Task: estimate the RPBE on r²SCAN geometries result for an V atom occupying an Ta site in amorphous Cu50Ta50 (averaged over sites) (remark: the same calculation in r2SCAN missed its lab check; a learned potential made the glass; only 2 sites gave a value; sites were chosen for an easy hop of the host's atom).
Answer: difference in vacancy-mediated diffusion activation energy from Ta self-diffusion, taken as barrier difference less vacancy binding energy 0.24 eV

Q: What does RPBE on r²SCAN geometries give for Be on Ta's site in amorphous Ru37Ta37N26 (mean over sites) (remark: not checked against measurements; a learned potential made the glass; some hops differ from the host atom's; only 1 site gave a value; sites were chosen for an easy hop of the host's atom)?
A: The difference in vacancy-mediated diffusion activation energy from Ta self-diffusion, taken as barrier difference less vacancy binding energy is -1.63 eV.